We ran r²SCAN+rVV10 on Cs2 F1 La1 O12 Sb4 (space group R-3) and found that its V/N is 17 Å³ per atom.

We ran r²SCAN on ordered Mg0.75Zn0.25O (space group I-43m) and found that its V/N is 9 Å³ per atom.